DFT results

film of Ag(111) [Fm-3m] on BiNbO₄(010) [Pnna] by r2SCAN+rVV10 → shortest interatomic distance across the interface 2.95 Å, interfacial dipole 0.960 eV
film of Zr(10-11) [P6₃/mmc] on GeTe(11-20) [R3m] by r2SCAN+rVV10 → shortest interatomic distance across the interface 2.73 Å, interfacial dipole -0.547 eV
film of FeNi₃(111) [Pm-3m] on Xe(111) [Fm-3m] by r2SCAN+rVV10 → shortest interatomic distance across the interface 3.57 Å, interfacial dipole 0.620 eV
film of CoSi₂(111) [Fm-3m] on NaNO₃(0001) [R-3c] by r2SCAN+rVV10 → shortest interatomic distance across the interface 1.59 Å, interfacial dipole 0.663 eV
film of Mg(0001) [P6₃/mmc] on MgO₂H₂(0001) [P-3m1] by r2SCAN+rVV10 → shortest interatomic distance across the interface 3.13 Å, interfacial dipole 0.575 eV
film of TiSe₂(0001) [P-3m1] on RbNdO₂(0001) [R-3m] by r2SCAN+rVV10 → shortest interatomic distance across the interface 3.55 Å, interfacial dipole 3.82 eV
Pnma Ni2Si(001) on F-43m ZrCoBi(110) by r2SCAN+rVV10 → shortest interatomic distance across the interface 2.30 Å, interfacial dipole 0.757 eV
film of Al(110) [Fm-3m] on BiCuS₂(100) [Pnma], coincidence cell 3 by r2SCAN+rVV10 → shortest interatomic distance across the interface 2.28 Å, interfacial dipole 0.152 eV
film of SrPd₅(10-10) [P6/mmm] on KNdS₂(0001) [R-3m], coincidence cell 3 by r2SCAN+rVV10 → shortest interatomic distance across the interface 3.09 Å, interfacial dipole 2.87 eV
film of Al(110) [Fm-3m] on La₄O₄Se₃(110) [Amm2], coincidence cell 2 by r2SCAN+rVV10 → shortest interatomic distance across the interface 1.73 Å, interfacial dipole 0.408 eV
film of Fe(110) [Im-3m] on AlP(110) [F-43m] by r2SCAN+rVV10 → shortest interatomic distance across the interface 2.31 Å, interfacial dipole 0.595 eV
film of Ag(111) [Fm-3m] on CaMg₂As₂(0001) [P-3m1] by r2SCAN+rVV10 → shortest interatomic distance across the interface 2.65 Å, interfacial dipole 1.24 eV
film of Sr(10-11) [P6₃/mmc] on Ba₂ZnN₂(001) [I4/mmm] by r2SCAN+rVV10 → shortest interatomic distance across the interface 2.40 Å, interfacial dipole 1.62 eV
film of TiB₂(0001) [P6/mmm] on Cs₂GeF₆(111) [Fm-3m] by r2SCAN+rVV10 → shortest interatomic distance across the interface 1.87 Å, interfacial dipole 3.49 eV
film of Fe(100) [Im-3m] on CaZrO₃(010) [Pnma] by r2SCAN+rVV10 → shortest interatomic distance across the interface 1.93 Å, interfacial dipole 0.742 eV
film of Hf(0001) [P6₃/mmc] on Dy₂O₃(110) [Ia-3] by r2SCAN+rVV10 → shortest interatomic distance across the interface 2.03 Å, interfacial dipole 3.10 eV
film of MoSi₂(110) [I4/mmm] on Si₃Ge(110) [P-4m2] [diamond structure (100)] by r2SCAN+rVV10 → shortest interatomic distance across the interface 2.39 Å, interfacial dipole -0.437 eV
Fm-3m Pd(110) on I4/mmm La2O2Te(103), fit 2 by r2SCAN+rVV10 → shortest interatomic distance across the interface 2.08 Å, interfacial dipole 1.14 eV
film of La(0001) [P6₃/mmc] on CaZnF₄(112) [I4₁/a] by r2SCAN+rVV10 → shortest interatomic distance across the interface 2.53 Å, interfacial dipole 0.281 eV
Pnma IrGe(101) on P63mc BeO(10-10) by r2SCAN+rVV10 → shortest interatomic distance across the interface 2.00 Å, interfacial dipole 1.03 eV
Fm-3m Cu(100) on R3m NiS(10-11), fit 3 by r2SCAN+rVV10 → shortest interatomic distance across the interface 2.11 Å
film of TiIr₃(110) [Pm-3m] on GeSe(001) [Pnma] by r2SCAN+rVV10 → shortest interatomic distance across the interface 2.38 Å, interfacial dipole 0.370 eV
film of MoB(001) [I4₁/amd] on BaSiO₃(001) [P2₁2₁2₁] by r2SCAN+rVV10 → shortest interatomic distance across the interface 1.46 Å, interfacial dipole 2.64 eV
film of TiTe₂(0001) [P-3m1] on GaN(111)A [F-43m] by r2SCAN+rVV10 → shortest interatomic distance across the interface 1.94 Å, interfacial dipole 0.151 eV